At the HSE06 level, the (100) face of BaIr$_2$GaSn intermetallic [#129] (4.4 Å thick) (remark: doubtful: it includes the strain energy of another functional's geometry) shows an E$_{surf}$ of 0.77 J m⁻². At the HSE03 level, Mn2SnF6 [P-31m] shows a calculated bandgap of 3.82 eV. According to r²SCAN+rVV10, an O-on-F substitution (OF) (site 1 of 3) in a sheet of In$_3$SeF$_7$ (site fraction 1/21) (remark: doubtful) has a workfunction of 7.58 eV. At the GGA-PBEsol level, ε-Mn$_4$N shows a density of states N(E) averaged over approximately E$_F$ ± 0.4 eV of 0.940 states/eV per atom and a spin polarization ratio near the Fermi energy of 44.25 %.